Calculated properties

r²SCAN+D3(BJ)+SOC predicts that the Cs_{Rb} defect in RbF2 (space group I4/mmm) (1 in 8) has a D(E) averaged from about 0.4 eV below to about 0.4 eV above EF of 0.742 states/eV per atom. HSE06 hybrid DFT gives Ge3SnSiC3 (space group Cm) (remark: doubtful: it includes the strain energy of another functional's geometry) an alloy formation enthalpy from the Fmm2 parent compounds Ge3Si2C3 and Ge3Sn2C3 of -7.451 meV/atom.